When NaHg2InO4 (space group C2/m) is calculated with DFT (r2SCAN), the energy of formation is -1.12 eV/atom.

We ran r2SCAN+rVV10 on Zn12Sb2S15 (space group #8) and found that its energy of formation is -0.82 eV/atom.

When Cu2GaRhO4 (copper gallium rhodium oxide) (space group #166) is calculated with DFT (r2SCAN), the energy of formation is -1.15 eV/atom.

We ran r2SCAN+rVV10 on ZrAsTe (space group P4/nmm) and found that its energy of formation is -1.00 eV/atom.